According to r²SCAN+rVV10, HfO2, non-polar orthorhombic phase (Pbcn), Mo on 6.25% and compensating vacancies on 3.12% of cation sites (fully relaxed, single Hf29Mo2O64 SQS) has an effective number of nearest neighbors of Mo of 5.1, a mean bond length at Mo sites of 1.879 Å, an effective number of nearest neighbors of Hf of 5.8, a mean bond length at Hf sites of 2.083 Å, an effective number of nearest neighbors of O of 2.8 and a mean bond length at O sites of 2.061 Å.
According to r²SCAN+rVV10, (Ga, Mo) co-doped rutile TiO2 with 2 Ga and 1 Mo on Ti sites in 8 formula units (most stable configuration found, fully relaxed cell, orthorhombic Imm2) (remark: not checked against measurements) has an effective number of neighbours coordinating molybdenum of 5.3, a maximum molybdenum offset with respect to its site in the ideal structure of 0.23 Å, an average distance from Ga to its bonded neighbors of 1.983 Å, a smallest nearest-neighbor distance around Ga of 1.955 Å, an effective number of neighbours coordinating gallium of 6 and a maximum gallium offset with respect to its site in the ideal structure of 0.05 Å.
At the r²SCAN+rVV10 level, tetragonal (P42/nmc) ZrO2 with Mo on 12.5% of the cation sites and compensating vacancies on 6.25% of the cation sites (stress-free, one quasi-random Zr26Mo4O64 cell) (remark: the tetragonal cell is distorted, and is tetragonal only on average) shows an effective number of nearest neighbors of Mo of 4.6, a mean bond length at Mo sites of 1.838 Å, an effective number of nearest neighbors of Zr of 6.6, a mean bond length at Zr sites of 2.147 Å, an effective number of nearest neighbors of O of 2.8 and a mean bond length at O sites of 2.072 Å.